Task: estimate the HSE result for a (100) slab of IrCo2Pt (space group P4/nmm) (7.4 Å thick) (remark: doubtful: the result may owe much to the strain of another method's geometry).
Answer: largest spin moment on one atom 2.452 μB